Computed values

Sc2YS3 (P-3m1, No. 164) / HSE / E_form -2.08 eV atom⁻¹
SnPb3Te4 (C2/m, No. 12) / GGA-PBEsol / E_form -0.35 eV atom⁻¹
Zr2CdN (R-3m, No. 166) / r²SCAN / E_form -1.08 eV atom⁻¹
GeSb2S2Te2 (R3m, No. 160) / vdW-DF3-opt1 / E_form -0.22 eV atom⁻¹